Calculated properties

| Crystal | Symmetry | Method | Computed band gap [eV] |
|---|---|---|---|
| tetragonal Hf1 Rh12 Y2 Zr1 | I4/mmm, tetragonal | GGA-PBEsol | 0.00 |